Simulation summary

TiV4Si3 (I4/mcm) / r2SCAN / energy change from the most favourable altermagnetic order to the most favourable competing order 6.3 meV per magnetic atom
rhombohedral ScTa6Cl18 (R-3) / r2SCAN / net spin moment 0.0 μB/atom
orthorhombic Co2Ir (Immm), Mössbauer hyperfine parameters of 193Ir / r2SCAN / nuclear quadrupole splitting of Ir -1.40 mm/s / electric field gradient V_zz at Ir -8.78 ×10²¹ V/m² / quadrupole asymmetry parameter for iridium 0.47
TlLaGeSe4 (Pbca), V on Ge's site / DD-RSH-CAM / (+1/0) donor level above the valence band 0.14 eV / (+1/0) donor level below the conduction band 2.07 eV / (0/-1) acceptor level above the valence band 0.50 eV / (0/-1) acceptor level below the conduction band 1.71 eV
tetragonal Hf2Ni2Ir (P4/mbm) / r2SCAN / quadrupole asymmetry parameter for hafnium 0.48 / frequency of the uppermost Hf NQR line 43.6 MHz
tetragonal Mg4IrPd3 (P4/mmm), Mössbauer hyperfine parameters of 193Ir / r2SCAN / nuclear quadrupole splitting of Ir -0.12 mm/s
monoclinic BaCaGaF7 (P2/c), p-type conduction / HSE06 with spin–orbit coupling (remark: The holes are so heavy that they may hop rather than move in bands, which the calculation assumes) / (PF/τ)_max (300 K) 1.5 ×10¹⁰ W/(m K² s) / (PF/τ)_max (600 K) 1.3 ×10¹⁰ W/(m K² s) / (PF/τ)_max (900 K) 2.0 ×10¹⁰ W/(m K² s)
monoclinic lithium triniobate (P2_1/c), p-type conduction / HSE06 with spin–orbit coupling / (PF/τ)_max (300 K) 6.3 ×10¹⁰ W/(m K² s) / (PF/τ)_max (600 K) 8.0 ×10¹⁰ W/(m K² s)
cubic MgMnPdAu (F-43m) / r2SCAN with spin–orbit coupling / m_L(Mn) with spins along the c direction -0.006 μB / manganese orbital moment m_orb for S ∥ a 0.001 μB
tetragonal BaAu4Ga4 (P4_2/nmc), Mössbauer hyperfine parameters of 197Au / r2SCAN / nuclear quadrupole splitting of Au -1.11 mm/s / electric field gradient V_zz at Au -10.4 ×10²¹ V/m² / quadrupole asymmetry parameter for gold 0.20
soluble anhydrite (calcium sulfate) (P6_422), evaluated at temperature T = 300 K / r2SCAN / anharmonic phonon line width in % of frequency (heat-capacity-weighted average) 2.4
CrVO4-type indium vanadate, geometry optimized with r2SCAN / evGW0 / calculated band gap 5.6 eV
α-quartz silica, N incorporated on the O sublattice paired with an O-site vacancy (NO–VO) / r2SCAN (remark: N_O–v_O(+2) is lower with its parts further apart; a lower state of N_O–v_O(+2) may be missing; N_O–v_O(+2) may not be converged; N_O–v_O(+1) is lower with its parts further apart) / (+2/+1) double donor level above the valence band 0.44 eV
Sc2PtZn2 (Cmmm) / r2SCAN / electric field gradient V_zz at Pt -18.2 ×10²¹ V/m² / quadrupole asymmetry parameter for platinum 0.75
La2Pd3PtAl4 (P-4m2) / r2SCAN / electric field gradient V_zz at Pt 7.19 ×10²¹ V/m² / quadrupole asymmetry parameter for platinum 0.00
BiIrS (Pca21) / r2SCAN / electric field gradient V_zz at Ir -7.20 ×10²¹ V/m² / quadrupole asymmetry parameter for iridium 0.61
orthorhombic La2PtCu (Pmc2_1) / r2SCAN / electric field gradient V_zz at Pt -21.6 ×10²¹ V/m² / quadrupole asymmetry parameter for platinum 0.92
film of GaAs(100) on InGaP2(001) [zincblende (100)], lattice match 4 / r2SCAN+rVV10 / reversible work per unit area to separate the interface into two free surfaces 2.51 J/m²
tetragonal praseodymium oxybromide (P4/nmm), N incorporated on the O sublattice (NO), Δμ at the growth limit of lowest defect ΔH_f / r2SCAN+rVV10 with HSE06 band edges / ΔH_f (E_F = E_VBM + E_g/2) 0.87 eV
monoclinic hafnia (P2_1/c), B incorporated on the Hf sublattice (BHf), Δμ at the growth limit of lowest defect ΔH_f / r2SCAN with HSE06 band edges / charge-state +3 formation energy (E_F at the VB maximum) 0.87 eV / charge-state +2 formation energy (E_F at the VB maximum) 1.77 eV / charge-state +1 formation energy (E_F at the VB maximum) 2.64 eV / charge-state 0 formation energy (E_F at the VB maximum) 2.89 eV / charge-state -1 formation energy (E_F at the VB maximum) 4.02 eV
Cu2HgSiTe3S (Cm) / r2SCAN+rVV10 / rms displacement u_rms of Si along [100] at T = 298 K 0.099 angstrom / rms displacement of Si along the b axis at 298 K 0.098 angstrom / root-mean-square displacement of silicon along the c axis at 298 K 0.095 angstrom / rms displacement u_rms of Te along [100] at T = 298 K 0.109 angstrom / rms displacement of Te along the b axis at 298 K 0.103 angstrom / root-mean-square displacement of tellurium along the c axis at 298 K 0.109 angstrom
orthorhombic dicalcium aluminate (Fmmm), Gd incorporated on the Ca sublattice (GdCa), Δμ at the growth limit of lowest defect ΔH_f / r2SCAN with HSE06 band edges / ΔH_f (E_F = E_VBM + E_g/2) -0.81 eV
ZnInGaO4 (R3m), Pt on Zn's site, in the growth that favours it most / r2SCAN with HSE06 band edges / ΔH_f (E_F = E_VBM + E_g/2) 1.85 eV
orthorhombic Ta6MnFe5 (Immm) / r2SCAN with spin–orbit coupling / magneto-crystalline anisotropy energy density K_MCA 0.76 MJ/m³ / E_MCA 0.16 meV per magnetic atom / magnetocrystalline anisotropy field μ₀H_A 5.7 T